[PBEsol] KCuTe in P4/nmm: ρ_calc = 4.854 g/cc, mean nearest-neighbour (NN) spacing = 2.917 angstrom, lattice parameter along the a axis = 4.523 angstrom, lattice parameter c = 7.702 angstrom, mean distance d_avg of the 4 nearest atoms from the Cu site = 2.685 angstrom